Calculated properties

crystal	space group	case	method	surface energy per unit area [J/m^2]
La-Ni-Ru compound La4Ni17Ru3	P-62m, hexagonal	(11-20) surface	r2SCAN	1.81